DFT results

crystal; space group; case; theory; result
Co2Ni3CuAl6; Cm; -; EAM (force field); lowest optical-branch frequency at the BZ center (negative for an imaginary mode) 63.46 cm⁻¹
delafossite CuInO2; R-3m; under biaxial strain of +1% in the (10-10) plane, other dimensions fixed; PET-OMat-S (machine-learned potential); lowest optical-branch frequency at the BZ center (negative for an imaginary mode) 124.1 cm⁻¹
InS; C2/m; on the lattice of InSe; PET-OMat-S+D3(BJ) (machine-learned potential); lowest optical-branch frequency at the BZ center (negative for an imaginary mode) 62.58 cm⁻¹
K2S; Fm-3m; -; PET-MAD-S 1.6+D3(BJ) (machine-learned potential); lowest optical-branch frequency at the BZ center (negative for an imaginary mode) 130.2 cm⁻¹
LiHNb2O6; R3; -; DFT (PBE); "lowest optical-branch frequency at the BZ center (negative for an imaginary mode) -1461 cm⁻¹; average high-frequency dielectric constant 6.010; directionally averaged long-wavelength refractive index 2.451; birefringence n_∥ − n_⊥ relative to the optic axis -0.145"
delta-WN; P-6m2; -1.5% biaxial strain in the (11-20) plane; DFT (PBEsol); lowest optical-branch frequency at the BZ center (negative for an imaginary mode) 498.2 cm⁻¹
sulvanite Cu3TaS4; -; fixed Cu3TaSe4 cell; PET-OMAD-S (machine-learned potential); lowest optical-branch frequency at the BZ center (negative for an imaginary mode) 84.41 cm⁻¹
InAlN2; C2/m; -; DFT (r2SCAN); "lowest optical-branch frequency at the BZ center (negative for an imaginary mode) -160.4 cm⁻¹; average high-frequency dielectric constant 6.591; directionally averaged long-wavelength refractive index 2.567"
CoCu; P-3m1; -; MACE-MPA-0 (machine-learned potential); lowest optical-branch frequency at the BZ center (negative for an imaginary mode) 83.69 cm⁻¹
LiInO2; R-3m; uniaxial strain ε = -1.5% along [0001]; PET-OMAD-S (machine-learned potential); lowest optical-branch frequency at the BZ center (negative for an imaginary mode) 149.1 cm⁻¹
MgCdSe2; R3m; -; DFT (PBE); lowest optical-branch frequency at the BZ center (negative for an imaginary mode) 29.21 cm⁻¹
CaCu5-type ThIr5; -; -; DFT (r2SCAN); lowest optical-branch frequency at the BZ center (negative for an imaginary mode) 10.00 cm⁻¹
CdHg4S5; I-4m2; -; DFT (PBE); lowest optical-branch frequency at the BZ center (negative for an imaginary mode) 23.66 cm⁻¹
Hf2ZrSnO8; Pmm2; -; MACE-MPA-0 (machine-learned potential); lowest optical-branch frequency at the BZ center (negative for an imaginary mode) -43.35 cm⁻¹
CaTlBi; F-43m; -; PBE+D3; lowest optical-branch frequency at the BZ center (negative for an imaginary mode) 78.55 cm⁻¹
2H-WS2; P63/mmc; +3% biaxial strain in the (0001) plane; DFT-LDA; lowest optical-branch frequency at the BZ center (negative for an imaginary mode) 26.50 cm⁻¹